Simulation summary

crystal; system; method; remark; result
isolated Al2O3(-201) slab of 6 cation layers built from the θ phase (C2/m); indexed on a 11.8 × 2.9 × 5.6 Å cell, 2×1 cell, with 2 H2O taken up on each face per 41 Å² cell; r2SCAN+rVV10; not checked against measurements; "cation interlayer relaxation Δd_1,2 vs. bulk (counted from the surface inward, top and bottom averaged) 3.4 %; cation interlayer relaxation Δd_2,3 vs. bulk (counted from the surface inward, top and bottom averaged) -0.2 %; cation interlayer relaxation Δd_3,4 vs. bulk (counted from the surface inward, top and bottom averaged) 0.5 %"
freestanding (110)-oriented rutile GeO2 (P42/mnm) film 4 cation layers thick; 2×1 cell, with 1 × (O added as a peroxide) on each face per 36 Å² cell; r2SCAN+rVV10; not checked against measurements; "cation interlayer relaxation Δd_1,2 vs. bulk (counted from the surface inward, top and bottom averaged) 0.2 %; cation interlayer relaxation Δd_2,3 vs. bulk (counted from the surface inward, top and bottom averaged) 0.2 %"
a free-standing (111) film of 5 cation layers cut from polar orthorhombic (Pca21) HfO2; polar axis c, 1×2 cell, with 1 × (O²⁻ added on the positive face and O²⁻ taken off on the negative face) per 90 Å² cell; r2SCAN+rVV10; not checked against measurements; "(d_1,2 − d_bulk)/d_bulk for cation planes numbered from the +P face -0.6 %; (d_2,3 − d_bulk)/d_bulk for cation planes numbered from the +P face -0.3 %"
freestanding Hf0.5Zr0.5O2 membrane with (001) faces and 6 cation layers, derived from the antipolar orthorhombic Pbca polymorph; indexed on a 10.0 × 5.2 × 5.1 Å cell, Hf and Zr in alternate planes, with 2 HF taken up on each face per 53 Å² cell; r2SCAN+rVV10; not checked against measurements; "cation interlayer relaxation Δd_1,2 vs. bulk (counted from the surface inward, top and bottom averaged) -2.6 %; cation interlayer relaxation Δd_2,3 vs. bulk (counted from the surface inward, top and bottom averaged) -0.1 %; cation interlayer relaxation Δd_3,4 vs. bulk (counted from the surface inward, top and bottom averaged) -0.4 %"
a free-standing (010) film of 10 cation layers cut from β (C2/m) Ga2O3; indexed on a 12.2 × 3.0 × 5.8 Å cell, with 3 NH3 taken up on each face per 69 Å² cell; r2SCAN+rVV10; not checked against measurements; "cation interlayer relaxation Δd_1,2 vs. bulk (counted from the surface inward, top and bottom averaged) -9.0 %; cation interlayer relaxation Δd_2,3 vs. bulk (counted from the surface inward, top and bottom averaged) 5.3 %; cation interlayer relaxation Δd_3,4 vs. bulk (counted from the surface inward, top and bottom averaged) -1.8 %; cation interlayer relaxation Δd_4,5 vs. bulk (counted from the surface inward, top and bottom averaged) 1.1 %; cation interlayer relaxation Δd_5,6 vs. bulk (counted from the surface inward, top and bottom averaged) -1.0 %"
a free-standing (001) film of 2 cation layers cut from α-PbO2-type (Pbcn) TiO2; indexed on a 4.5 × 5.5 × 4.9 Å cell, bare; r2SCAN+rVV10; "this method missed its lab check; the film left that phase as it relaxed, and what it became depends on the search"; cation interlayer relaxation Δd_1,2 vs. bulk (counted from the surface inward, top and bottom averaged) -16.5 %
freestanding (001)-oriented ZrO2 thin film 2 cation layers thick, cut from the ferroelectric orthorhombic Pca2_1 phase; polar axis c, with 2 H2O taken up on each face per 27 Å² cell; r2SCAN+rVV10; "not checked against measurements; it may have no barrier to the lower form; only metastable"; (d_1,2 − d_bulk)/d_bulk for cation planes numbered from the +P face 2.3 %